Calculated properties

Compound	System	Theory	Remark	Result
In-Ga-Zn oxide (amorphous, 2:1:2 metal atomic ratio)	Zn atom (bonded to 4 O; 1.78 Å from the defect) at an O vacancy (charge +2; the missing O was bonded to 2 In and 2 Zn; nearest metals Zn at 1.8 Å, In at 2.3 Å, Zn at 2.9 Å, In at 2.9 Å and Zn at 3.2 Å)	LAK on r²SCAN geometries	such values missed their lab check; a learned potential made the glass	nuclear quadrupole coupling constant C_Q of ⁶⁷Zn 30.5 MHz
gaseous PMe2(iPr)	name: isopropyldimethylphosphine	binary-encounter-Bethe (BEB) theory on Hartree-Fock orbitals with an ωB97M-V threshold	not checked against measurements	electron-impact TICS at 10 eV 0.453 Å²; electron-impact TICS at 12 eV 1.02 Å²; electron-impact TICS at 15 eV 2.48 Å²; electron-impact TICS at 20 eV 6.42 Å²; electron-impact TICS at 30 eV 12.2 Å²; electron-impact TICS at 50 eV 16.8 Å²